Computed values

Q: What does r2SCAN+U give for Mo₂FeKO₈ (P-3m1)?
A: The separation of the two highest valence bands in the VBM spin channel is 0.01 eV.